Calculated properties

ZnCdS₂ in P4̄m2 by DFT-r2SCAN (remark: signs depend on the cell's orientation) -> Pockels coefficient (r51) 2.69 pm/V, Pockels coefficient (r13) 2.33 pm/V
LaMg2Ni in Cmcm by DFT-r2SCAN -> phonon-limited resistivity at 300 K 55 μΩ cm